First-principles data

When F-on-N substitution near the SiO₂/polar GaN interfaces (3.2 Å into the GaN from interface 1, the Ga face, (0001), of GaN against SiO2) is calculated with TASK (remark: one site in one model; shallow levels aren't counted), the equilibrium charge state with E_F = E_VBM of GaN is 2 e and the q(E_F = E_CBM), GaN is 0.00 e.
We ran r²SCAN on Ge on Ga's site with added H near the interface of Si3N4 on the polar faces of GaN (3.2 Å into the GaN from interface 1, the Ga face, (0001), of GaN against Si3N4) (remark: one site in one model; shallow levels aren't counted; the passivant doesn't stay bonded at the defect; its depth differs with its charge) and found that its equilibrium charge state with E_F = E_VBM of GaN is 2 e and its q(E_F = E_CBM), GaN is 0.00 e.